We ran PBEsol on Cu2InAlO4 in P-3m1 (+1.6% equibiaxial strain in (0001), other strain components zero) and found that its average nearest-neighbor distance ⟨d_NN⟩ is 1.905 Å, its shortest bond length from Al to its first coordination sphere is 2.012 Å and its largest Al–ligand distance in the first coordination shell is 2.012 Å.
When wurtzite ZnS in P63mc is calculated with Stillinger-Weber (force field), the frequency of the lowest Γ-point optical mode (negative values denote imaginary frequencies) is 84.83 1/cm.
We ran PET-OMat-S (machine-learned potential) on ScInAl2N4 in P2/m (-2% biaxial strain in the (001) plane) and found that its ΔE vs. the undeformed cell is 13.39 meV/atom and its direction-averaged in-plane stress σ_ip (positive for tension) is -10.83 GPa.
We ran PBEsol on NaSb in P21/c (-2.4% (100) biaxial strain) and found that its harmonic average of the effective mass of holes over crystal directions is 0.810 mₑ, its ΔE vs. the undeformed cell is 5.182 meV/atom and its direction-averaged in-plane stress σ_ip (positive for tension) is -1.224 GPa.
When a sheet of SnPtSe4 (+2.4% uniaxial strain in its plane, at right angles to a shortest lattice vector, other dimensions held) is calculated with PBE, the EA is 4.64 eV.
When SnPtS4 in P3m1 (-2.4% axial strain in the [11-20] direction) is calculated with PET-OMat-S+D3(BJ) (machine-learned potential), the V/N is 20.0 Å³/atom.
When SnSi4Ge5 in I-4 is calculated with HSEsol, the calculated bandgap energy is 1.04 eV.
When SiGe5N8 in Pm (under +0.75% shear between [010] and [001]) is calculated with PET-OMat-S (machine-learned potential), the ΔE vs. the undeformed cell is 0.162 meV/atom and the σ_shear is 0.543 GPa.
We ran MACE-MPA-0 (machine-learned potential) on rock-salt SnP (-3% axial strain in the [001] direction) and found that its ΔE vs. the undeformed cell is 11.97 meV/atom and its uniaxial stress (+ tensile, − compressive) is -6.304 GPa.
When CdZnSn2O6 in R3 (+1.5% uniaxial strain along [0001]) is calculated with MACE-MPA-0 (machine-learned potential), the ΔE vs. the undeformed cell is 1.144 meV/atom and the uniaxial stress (+ tensile, − compressive) is 1.918 GPa.
When tapiolite-(Mn) (MnTa2O6) is calculated with PW91+U, the magnetic moment per atom is 0.56 μB/atom.
We ran mBJ on YGa2N3 in C2/c (remark: doubtful) and found that its harmonic average of the effective mass of holes over crystal directions is 1.189 mₑ.
When rock-salt ZrN in Fm-3m (+1.6% biaxial strain in the (001) plane) is calculated with PBEsol (remark: without LO-TO splitting), the maximum zone-center phonon frequency (no LO-TO splitting) is 512 1/cm.
When NiPdSi2 in P21/m is calculated with SevenNet-0 (machine-learned potential), the V/N is 13.7 Å³/atom.
We ran PET-MAD-S 1.6+D3(BJ) (machine-learned potential) on In4PAs2Sb in P3m1 (P3m1 order with 30% unlike pairs) and found that its ΔE relative to the P3m1 ordered structure (20% unlike pairs) is -0.484 meV/atom.
When InGaO3 in R3c is calculated with PBE, the frequency of the lowest Γ-point optical mode (negative values denote imaginary frequencies) is 126.1 1/cm.
When TiNbAlC in P-3m1 (P-3m1 order with 17% unlike pairs) is calculated with r2SCAN, the formation energy is -0.74 eV per atom.
When MgZnAsF in P3m1 (pressurized to 2 GPa) is calculated with PBE+D3(BJ)-ATM, the V/N is 19.5 Å³/atom.
We ran LDA on ScPb2VO6 in Amm2 and found that its CBM effective mass is 1.44 mₑ.
When InGaP2 in P3m1 (+2% axial strain in the [11-20] direction) is calculated with PET-OMat-S (machine-learned potential), the ΔE vs. the undeformed cell is 2.707 meV/atom and the uniaxial stress (+ tensile, − compressive) is 1.830 GPa.
When In3AlO6 in R3 is calculated with SevenNet-0 (machine-learned potential), the K_0 is 160 GPa.
When GaAsP2Se6 in P21 (+1% (100) biaxial strain) is calculated with PBEsol, the unit cell dimension a is 6.573 Å, the cell length b is 7.498 Å, the unit cell dimension c is 9.793 Å, the D_calc is 4.684 g/cm3, the average nearest-neighbor distance ⟨d_NN⟩ is 2.293 Å and the shortest bond length from Se to its first coordination sphere is 2.150 Å.
When CsSr2AsI2 in P-6m2 is calculated with PET-OMAD-S (machine-learned potential), the V/N is 39.3 Å³/atom.
When PbCdSeTe in R3m (+1.2% biaxial strain in the (10-10) plane) is calculated with HSE06@PBE, the calculated minimum direct band gap is 1.244 eV.
When InGa3Al2N6 in Cm (+2% axial strain in the [100] direction) is calculated with PBEsol, the largest In–ligand distance in the first coordination shell is 2.142 Å and the mean transverse normal strain is -0.530 %.
We ran EAM (force field) on W4Mo in R-3m (+1% (0001) biaxial strain) (remark: without LO-TO splitting) and found that its maximum zone-center phonon frequency (no LO-TO splitting) is 251 1/cm.
When V2TaNbO8 in Pm (non-spin-polarized) is calculated with vdW-DF-C09, the D(E) averaged from about 0.4 eV below to about 0.4 eV above E_F is 0.700 states/eV per atom.
When W3ReSe8 in P-6m2 (pressurized to 4.5 GPa) is calculated with PBE, the D(E) averaged from about 0.4 eV below to about 0.4 eV above E_F is 0.261 states/eV per atom.
When Cs2KLiCl4 in P4mm is calculated with PBEsol, the harmonic average of the effective mass of holes over crystal directions is 1.864 mₑ.
When Cd2Bi2S4IBr in Cm (+3.6% biaxial strain in the (001) plane, other dimensions held) is calculated with HSE06@PBE, the calculated minimum direct band gap is 2.354 eV.
We ran MACE-MPA-0 (machine-learned potential) on Eu2GaAl3 in R-3m (-1.5% (0001) biaxial strain) and found that its ΔE vs. the undeformed cell is 4.159 meV/atom and its direction-averaged in-plane stress σ_ip (positive for tension) is -2.099 GPa.
We ran PET-OMat-S (machine-learned potential) on CaMn2Sb2 in P-3m1 (pressurized to 6 GPa) and found that its V/N is 21.6 Å³/atom.